We ran r2SCAN on Pb3S2Se (space group P-3m1, No. 164) and found that its lattice parameter a is 4.272 Å, its unit-cell edge length c is 10.46 Å, its ρ_calc is 7.678 g/cm³ and its mean NN distance is 3.008 Å.

We ran revTPSS on KLiTaNbO6 (space group R3) and found that its effective mass of electrons is 0.85 m_e.

We ran GW (G0W0@PBE) on MoWO4 (space group P-6m2, No. 187) (at 4 GPa) and found that its calculated band gap is 1.2 eV.

We ran PBE on Ga5Co2Ru3 (space group R-3m, No. 166) (remark: doubtful) and found that its electronic density of states near the Fermi level (within about 0.2 eV) is 0.564 states/eV per atom.